ScVRe [Imma]
functional: GGA-PBE
formation energy: -0.20 eV per atom